Calculated properties

orthorhombic SnAg2Se2Te (space group Cmc2_1) was studied in PBEsol, where its volume equals 29 Å³ per atom.